* La2Cu4Zn5 [Fmmm]: DFT (r2SCAN) nearest neighbours (Cu–Zn) 2.49 Å, nearest neighbours (La–Cu) 3.02 Å
* Y6Ag2Ge [P-62m]: DFT (r2SCAN) nearest neighbours (Y–Ge) 2.94 Å, nearest neighbours (Y–Ag) 3.13 Å
* CsBeUS4 [P2_1/m]: r2SCAN+rVV10 nearest neighbours (Be–S) 2.08 Å, nearest neighbours (U–S) 2.57 Å, nearest neighbours (Cs–S) 3.37 Å
* C4H20MnN4Te2 [C2/c]: r2SCAN+rVV10 nearest neighbours (N–H) 1.02 Å, nearest neighbours (H–C) 1.09 Å, nearest neighbours (N–Mn) 2.27 Å, nearest neighbours (H–Te) 2.77 Å
* CsRb2K3Cl6 [C2/m]: r2SCAN+rVV10 nearest neighbours (K–Cl) 3.09 Å, nearest neighbours (Rb–Cl) 3.27 Å, nearest neighbours (Cs–Cl) 3.37 Å
* CsAuNpSe3 [Cmcm]: r2SCAN+rVV10 nearest neighbours (Au–Se) 2.56 Å, nearest neighbours (Np–Se) 2.84 Å, nearest neighbours (Cs–Se) 3.60 Å
* Mg4PtZn2 [R-3m]: DFT (r2SCAN) nearest neighbours (Mg–Zn) 2.66 Å, nearest neighbours (Mg–Pt) 2.74 Å
* Fe3Sn [Pmmn]: DFT (r2SCAN) nearest neighbours (Fe–Fe) 2.46 Å, nearest neighbours (Fe–Sn) 2.71 Å
* CeRhAl4Si2 [P4/mmm]: DFT (r2SCAN) nearest neighbours (Si–Si) 2.29 Å, nearest neighbours (Rh–Al) 2.50 Å, nearest neighbours (Ce–Si) 3.20 Å
* K2AgLaCl6 [P2_1/c]: r2SCAN+rVV10 nearest neighbours (Ag–Cl) 2.71 Å, nearest neighbours (La–Cl) 2.77 Å, nearest neighbours (K–Cl) 3.10 Å
* Pd15CuIn4 [P4/mmm]: DFT (r2SCAN) nearest neighbours (Pd–Cu) 2.70 Å, nearest neighbours (Pd–Pd) 2.70 Å, nearest neighbours (Pd–In) 2.81 Å
* Sc2Mn3Ir [P6_3/mmc]: DFT (r2SCAN) nearest neighbours (Mn–Mn) 2.54 Å, nearest neighbours (Mn–Ir) 2.62 Å, nearest neighbours (Sc–Ir) 3.01 Å